Computed values

We ran MACE-MPA-0 (machine-learned potential) on a neutral Sb-on-As antisite in In6P3As2Sb (space group P-4m2) (24-atom cell, from the pure elements) and found that its formation energy is 0.47 eV.
We ran PBE+D3(BJ) on the point defect v_Si× in orthorhombic magnesium silicon nitride (space group Pna21) (32-atom cell, from the pure elements) (remark: doubtful: it includes the strain energy of another functional's geometry) and found that its formation energy is 11.95 eV.
When a neutral Si vacancy (site 2 of 3) in ZrTi3Si3Ge (space group Pm) (32-atom cell, from the pure elements) is calculated with PET-MAD-S 1.6 (machine-learned potential), the formation energy is 2.30 eV.
We ran AM05 on the point defect Te_Se× (next to 1 Al and 2 In) in a sheet of ordered InAlSe1.5Te1.5 (20-atom cell, from the pure elements) (remark: doubtful: it includes the strain energy of another functional's geometry) and found that its formation energy is 0.64 eV.